Pb2ZrTiO6 (space group I4mm) was studied in r²SCAN, where its net magnetization equals 0.00 μB/atom.
Within r²SCAN, CoGa6O (space group P21, no. 4) is found to have a net magnetization of 0.00 μB/atom.
GeIn2Te4 (space group Cmc21, no. 36) was studied in r2SCAN+rVV10, where its net magnetization equals 0.00 μB/atom.
Within r²SCAN, Mg3O6Rh (space group Ia-3, no. 206) is found to have a net magnetization of 0.00 μB/atom.
CTa3Ti (space group Pmn21, no. 31) was studied in r²SCAN, where its net magnetization equals 0.00 μB/atom.
Within r²SCAN, Co3In2RhTi2 (space group P-4m2, no. 115) is found to have a net magnetization of 0.00 μB/atom.
Within r²SCAN, Ba3Sr5Si16 (space group Pm) is found to have a net magnetization of 0.00 μB/atom.
Fe3NiY6 (space group Cm, no. 8) was studied in r²SCAN, where its net magnetization equals 0.00 μB/atom.
Within r2SCAN+rVV10, CGe (space group Immm, no. 71) is found to have a net magnetization of 0.00 μB/atom.
Within r2SCAN+U, MnO (space group P63/m, no. 176) is found to have a net magnetization of 0.00 μB/atom.
Cu2NaTe3Ti (space group R3m, no. 160) was studied in r²SCAN (remark: the magnetic order is undecided), where its net magnetization equals 0.00 μB/atom.
Within r²SCAN, Chevrel-phase Mo6S8Tb (remark: 4f moments left out) is found to have a net magnetization of 0.00 μB/atom.